Simulation summary

| formula | space group | functional | result |
|---|---|---|---|
| ZrPdCuAl | P-3m1 | DFT (r2SCAN) | Zr 4d partial density of states at the Fermi level per eV per Zr atom 1.03; Pd 4d partial density of states at the Fermi level per eV per Pd atom 0.17; Cu 3d partial density of states at the Fermi level per eV per Cu atom 0.13; Al 3p partial density of states at the Fermi level per eV per Al atom 0.50 |
| IrRh5Cr6 | Immm | DFT (r2SCAN) | Cr 3d partial density of states at the Fermi level per eV per Cr atom 0.95; Rh 4d partial density of states at the Fermi level per eV per Rh atom 0.71; Ir 5d partial density of states at the Fermi level per eV per Ir atom 0.76 |
| Sn3Co2 | C2/c | DFT (r2SCAN) | Co 3d partial density of states at the Fermi level per eV per Co atom 0.48; Sn 5s partial density of states at the Fermi level per eV per Sn atom 0.024; Sn 5p partial density of states at the Fermi level per eV per Sn atom 0.18 |
| Pt3PdNi2 | P4/mmm | DFT (r2SCAN) | Ni 3d partial density of states at the Fermi level per eV per Ni atom 1.02; Pd 4d partial density of states at the Fermi level per eV per Pd atom 0.68; Pt 5d partial density of states at the Fermi level per eV per Pt atom 0.59 |